First-principles data

optB86b-vdW predicts that V5Ni (space group P2/m) (+1% isotropic strain within the (001) plane) has a near-Fermi-level density of states (DOS, window half-width ≈ 0.2 eV) of 1.264 states/eV per atom. DFT-r2SCAN gives YInSc2Te2 (space group P4mm) (+1.6% isotropic strain within the (001) plane) a unit cell dimension a of 4.502 Å, a length of lattice vector c of 8.006 Å, a density of 5.617 g/cm3, a mean nearest-neighbour (NN) spacing of 3.044 Å, a minimum distance from In to its nearest neighbors of 3.271 Å and a maximum distance from In to its first-shell neighbors of 4.011 Å. DFT-r2SCAN predicts that Pd5Mg (space group Cmmm) has a lowest zone-center optical phonon frequency (negative if imaginary) of 116.2 cm-1. MACE-MPA-0 (machine-learned potential) predicts that CoNiGe4 (space group R-3m) (5 GPa) has an atomic volume of 15 Å3/atom.